DFT results

According to DFT (PBEsol), La2InGa3Al4 (Amm2) (-0.8% uniaxial strain along [001]) has a density of states within about 0.2 eV of the Fermi energy of 0.523 states/eV per atom, a strain-induced change in total energy of 0.147 meV/atom and a uniaxial stress (tension positive) of -0.503 GPa.